Simulation summary

the reaction Ru(EtCp)(dmpd)* → Ru(CH3C(CH)CHC(CH2)CH3)(EtCp)* + H* on Ru(0001) precovered with 5.0 O per nm² (1.59 nm² cell, dmpd: 2,4-dimethylpentadienyl) was studied in harmonic transition-state theory on optB88-vdW//rev-vdW-DF2 (remark: the same calculation in rev-vdW-DF2 missed its lab check on clean surfaces' barriers; may be too fast, as any rise to the separated fragments isn't counted), where its log10(kf/s⁻¹) at 200 °C equals 5.9, its log10(kf/s⁻¹) at 300 °C equals 7.1 and its log10(kf/s⁻¹) at 400 °C equals 8.0.
Si2H6* → SiH3SiH2* + H* on Mo(110) already carrying 10.7 × 10¹⁴ O adatoms/cm² (lateral cell area: 1.12 nm²) was studied in harmonic transition-state theory on rev-vdW-DF2 (remark: this method missed its lab check on clean surfaces' barriers; the layer rearranges into a higher form than its reference, and a lower one may exist; an adsorbate has partly split; an adsorbed state may be short-lived; it may split as it lands; the layer has a lower arrangement that the search missed; the barrier may be too low, as DFT didn't follow the whole path), where its log10(kf/s⁻¹) at 200 °C equals 9.0, its log10(kf/s⁻¹) at 300 °C equals 9.8 and its log10(kf/s⁻¹) at 400 °C equals 10.4.